Calculated properties

formula & space group & case & theory & remark & result \\
\hline
Ag2GaBO4 & I-4 & self-trapped electron & DFT-r2SCAN & no self-trapped carrier was found & EST 0.00 eV \\
monoclinic PdSe₂O₅ & C2/c, monoclinic & electron self-trapping & r2SCAN+rVV10 & - & EST 0.21 eV; depth of the level below the bottom of the conduction band 0.82 eV; lattice distortion energy 0.61 eV; hopping barrier 0.10 eV \\
monoclinic lanthanum monosilicate & C2/c, monoclinic & self-localized hole & DFT-r2SCAN & - & EST 0.94 eV; energy level above the valence band maximum 2.51 eV; lattice distortion energy 1.57 eV \\
orthorhombic Ga₂Al₂As₂O₉ & Pbam, orthorhombic & self-localized hole & DFT-r2SCAN & - & EST 0.68 eV; energy level above the valence band maximum 1.82 eV; lattice distortion energy 1.14 eV; hopping barrier 0.24 eV \\
tetragonal strontium magnesium tungstate & I4/m, tetragonal & electron self-trapping & DFT-r2SCAN & - & EST 0.40 eV; depth of the level below the bottom of the conduction band 1.39 eV; lattice distortion energy 0.99 eV \\
orthorhombic barium indium selenide BaIn₂Se₄ & Fddd, orthorhombic & electron self-trapping & r2SCAN+rVV10 & no self-trapped carrier was found & EST 0.00 eV \\
monoclinic Sb₄(P₂Se₆)₃ & P2₁/c, monoclinic & electron self-trapping & r2SCAN+rVV10 & - & EST 0.09 eV; depth of the level below the bottom of the conduction band 0.42 eV; lattice distortion energy 0.33 eV \\
cotunnite HfO2 & Pnma & self-trapped hole & DFT-r2SCAN & - & EST 0.35 eV; energy level above the valence band maximum 1.44 eV; lattice distortion energy 1.09 eV; hopping barrier 0.14 eV \\
orthorhombic SrBiO₂Br & Cmcm, orthorhombic & electron self-trapping & DFT-r2SCAN & - & EST 0.17 eV; depth of the level below the bottom of the conduction band 1.36 eV; lattice distortion energy 1.19 eV; hopping barrier 0.17 eV \\
La3SbO3 & C2/m & self-trapped hole & DFT-r2SCAN & no self-trapped carrier was found & EST 0.00 eV \\
sillimanite (Al₂SiO₅) & - & electron self-trapping & DFT-r2SCAN & no self-trapped carrier was found & EST 0.00 eV \\
defect chalcopyrite zinc aluminum telluride & - & electron self-trapping & r2SCAN+rVV10 & no self-trapped carrier was found & EST 0.00 eV \\
columbite-type magnesium metavanadate & Pbcn, orthorhombic & electron self-trapping & DFT-r2SCAN & - & EST 0.48 eV; depth of the level below the bottom of the conduction band 1.19 eV; lattice distortion energy 0.71 eV; hopping barrier 0.12 eV \\
tetragonal MgBeSi₂P₄ & I-4, tetragonal & self-localized hole & DFT-r2SCAN & no self-trapped carrier was found & EST 0.00 eV \\
rhombohedral Zn₄SeS₃ & R3m, rhombohedral & electron self-trapping & DFT-r2SCAN & no self-trapped carrier was found & EST 0.00 eV \\
monoclinic strontium gallium phosphide Sr₃Ga₂P₄ & C2/c, monoclinic & electron self-trapping & DFT-r2SCAN & no self-trapped carrier was found & EST 0.00 eV \\
Ge3SiO8 & P3221 & self-trapped electron & DFT-r2SCAN & no self-trapped carrier was found & EST 0.00 eV \\
monoclinic calcium dioxide & C2/c, monoclinic & electron self-trapping & DFT-r2SCAN & - & EST 2.32 eV; depth of the level below the bottom of the conduction band 4.00 eV; lattice distortion energy 1.68 eV; hopping barrier 0.44 eV \\
tetragonal mercury beryllium telluride HgBeTe₂ & I-42d, tetragonal & self-localized hole & r2SCAN+rVV10 & no self-trapped carrier was found & EST 0.00 eV \\
hexagonal silver copper gallium oxide AgCuGa₂O₄ & P-6m2, hexagonal & electron self-trapping & DFT-r2SCAN & no self-trapped carrier was found & EST 0.00 eV \\
C7H7LiO4 & P21/c & self-trapped hole & r2SCAN+rVV10 & - & EST 0.54 eV; energy level above the valence band maximum 1.22 eV; lattice distortion energy 0.68 eV; hopping barrier 0.26 eV \\
monoclinic RbZn(HSeO₃)₂Cl & P2/c, monoclinic & self-localized hole & DFT-r2SCAN & - & EST 0.80 eV; energy level above the valence band maximum 2.42 eV; lattice distortion energy 1.62 eV; hopping barrier 0.35 eV \\
monoclinic Cu₃Ga₃Te₄Se₂ & C2, monoclinic & self-localized hole & r2SCAN+rVV10 & no self-trapped carrier was found & EST 0.00 eV \\
triclinic SrSb₂F₁₂ & P-1, triclinic & self-localized hole & r2SCAN+rVV10 & - & EST 1.61 eV; energy level above the valence band maximum 4.35 eV; lattice distortion energy 2.74 eV \\